Computed values

r2SCAN+rVV10 predicts that methoxo(methyl)bis(methylcyclopentadienyl)hafnium adsorbed on bare Ru(0001) (1.01 nm² cell) (remark: crowded by its periodic images; the adsorbed molecule has a nearly broken bond) has a shortest hafnium–ruthenium distance, from the molecule to the surface of 2.86 Å, a shortest carbon–ruthenium distance, from the molecule to the surface of 2.14 Å, a shortest hydrogen–ruthenium distance, from the molecule to the surface of 1.84 Å, a largest Hf-C bond stretch on adsorption of 27 % and a Bader charge of the adsorbate of -0.10 e.